DFT results

At the GLLB-SC level, Be₄CdSe₅ (P3m1) shows an electron effective mass m* of 0.47 mₑ. According to vdW-DF-cx, Au₂HgSiSeTe₃ (P1) (remark: doubtful: the gap is so narrow that the bands may be inverted) has an electron effective mass m* of 0.39 mₑ. According to PBEsol+D3, ZnO (R3m) (-2% biaxial strain parallel to (101̄0)) has an electron effective mass m* of 0.15 mₑ. In the lab, unstrained ZnO (phase not stated) shows an electron mass of 0.27 m_e (4 K). According to mBJ+SOC, SrTiIrAl (F4̄3m) (remark: doubtful) has an electron effective mass m* of 0.40 mₑ. According to DFT-LDA, PbCdSe₂ (Pmc2₁) has an electron effective mass m* of 0.49 mₑ. At the r2SCAN meta-GGA level, HfZrTiO₆ (P3m1) shows an electron effective mass m* of 2.14 mₑ. At the rVV10 level, XeF₂ (I4/mmm) (uniaxial [001] strain of -1.5%) shows an electron effective mass m* of 1.05 mₑ. At the rVV10 level, C14H14N4O6 (P-1) (remark: doubtful: the cell isn't fully relaxed) shows an electron effective mass m* of 4.21 mₑ.